Simulation summary

At the r²SCAN level, triclinic NaGdGe38Te8Se32 (No. 1) shows a volume of 26 Å³ per atom.